Computed values

| compound | space group | case | method | result |
|---|---|---|---|---|
| NbAlO4 | P2/c | Zn dopant on an Al site, 1/8 substitution | r²SCAN | lattice constant a 4.556 Å; lattice constant b 5.488 Å; lattice constant c 4.887 Å; mean distance from the doped site to its 6 nearest neighbours 2.043 Å; change in volume per atom 1.436 % |
| LuLaO3(11-20) slab | P3m1 | film 7.5 angstroms in thickness | r²SCAN | ionization energy 4.3 eV |